DFT results

The Sn–vacancy complex (SnZn–VZn) in wurtzite ZnO [P63mc] (charge +1, spin 1/2, about C1 symmetry, nucleus: Sn with 5 O at 1.92 to 2.28 Å, part of the defect, 4.41 Å from the atom with the most spin) was studied in DD-PBE0 on HSE06 geometries (remark: the isotropic part lacks core polarization), where its isotropic ¹¹⁹Sn hyperfine coupling a equals 4.26 MHz and its axial ¹¹⁹Sn hyperfine coupling b (A∥ = a + 2b) equals -0.30 MHz.

Within PBEsol on HSE06 geometries, Sn-site Al (AlSn) in rutile SnO2 (charge +1, spin 1, about C1 symmetry, nucleus: Sn with 6 O at 2.03 to 2.23 Å, 2.23 Å from the atom with the most spin) (remark: not a gapped ground state in this method; the isotropic part lacks core polarization) is found to have an isotropic ¹¹⁹Sn hyperfine coupling a of 81.7 MHz and an axial ¹¹⁹Sn hyperfine coupling b (A∥ = a + 2b) of 2.15 MHz.

A Sn-vacancy complex (SnSi–VSi) in diamond cubic Si [Fd-3m] (charge -1, spin 1/2, about C2h symmetry, nucleus: Sn with 6 Si at 2.81 to 2.84 Å, part of the defect, 2.84 Å from the atom with the most spin) was studied in hybrid DFT (HSE06) (remark: sensitive to the k-mesh; rough, as it's sensitive to the k-mesh; the isotropic part lacks core polarization), where its isotropic ¹¹⁹Sn hyperfine coupling a equals 428 MHz and its axial ¹¹⁹Sn hyperfine coupling b (A∥ = a + 2b) equals -34.0 MHz.

The Sn–H complex (Sn_Si–H_i) in alpha-quartz SiO2 [P3221] (charge 0, spin 1/2, about C1 symmetry, nucleus: Sn with 3 O at 1.94 to 2.01 Å, part of the defect and with the most spin) was studied in DD-PBE0 on HSE06 geometries (remark: the isotropic part lacks core polarization), where its isotropic ¹¹⁹Sn hyperfine coupling a equals -14868 MHz and its axial ¹¹⁹Sn hyperfine coupling b (A∥ = a + 2b) equals -299 MHz.

Si-site Sn (SnSi) in sinoite (Si2N2O) (charge -1, spin 1/2, about C1 symmetry, nucleus: Sn with 1 O at 2.02 Å and 3 N at 2.05 to 2.11 Å, part of the defect and with the most spin) was studied in hybrid DFT (HSE06) (remark: this charge is never the stable one; the isotropic part lacks core polarization), where its isotropic ¹¹⁹Sn hyperfine coupling a equals -13049 MHz and its axial ¹¹⁹Sn hyperfine coupling b (A∥ = a + 2b) equals -186 MHz.

The Sn–vacancy complex (SnGa–VGa) in wurtzite GaN [P63mc] (charge -1, spin 1/2, about C1 symmetry, nucleus: Sn with 4 N at 1.96 to 2.11 Å, part of the defect, 4.63 Å from the atom with the most spin) was studied in r²SCAN on HSE06 geometries (remark: the isotropic part lacks core polarization), where its isotropic ¹¹⁹Sn hyperfine coupling a equals 11.8 MHz and its axial ¹¹⁹Sn hyperfine coupling b (A∥ = a + 2b) equals -0.47 MHz.

Within hybrid DFT (HSE06), the Sn–vacancy complex (SnIn–VZn) in InGaZnO4 [P2/m] (Ga and Zn ordered in rows, charge 0, spin 1/2, on the In site with 6 O at a mean 2.19 Å, about C1 symmetry, nucleus: Sn with 6 O at 2.02 to 2.15 Å, part of the defect, 4.66 Å from the atom with the most spin) (remark: this charge is never the stable one; the isotropic part lacks core polarization) is found to have an isotropic ¹¹⁹Sn hyperfine coupling a of 15.9 MHz and an axial ¹¹⁹Sn hyperfine coupling b (A∥ = a + 2b) of -0.55 MHz.